Calculations on substitutional niobium on the silicon site (Nb(Si)) in 4H-silicon carbide (4H polytype, charge -1, spin 1, on the quasi-cubic site of Si, about C3v symmetry, nucleus: Nb with 5 C at 2.08 to 2.78 Å, part of the defect and with the most spin) with PBEsol on HSE06 geometries (remark: not checked against measurements) yield a quadrupole coupling eQVzz/h of ⁹³Nb of -29.9 MHz.
With r2SCAN on HSE06 geometries, we obtain for Ba on Hf's site next to Nb on Hf's site in monoclinic HfO2 (P21/c) (charge 0, spin 1/2, about C1 symmetry, nucleus: Nb with 7 O at 1.82 to 2.28 Å, part of the defect, 4.68 Å from the atom with the most spin) (remark: not checked against measurements; this charge is never the stable one) a quadrupole coupling eQVzz/h of ⁹³Nb of 93.3 MHz.
With DD-PBE0 on HSE06 geometries, we obtain for substitutional niobium on the zirconium site next to an oxygen self-interstitial (Nb(Zr)–O(i)) in monoclinic zirconia (P21/c) (charge -2, spin 1/2, about C1 symmetry, nucleus: Nb with 8 O at 2.04 to 2.39 Å, part of the defect and with the most spin) (remark: not checked against measurements) a quadrupole coupling eQVzz/h of ⁹³Nb of 79.8 MHz.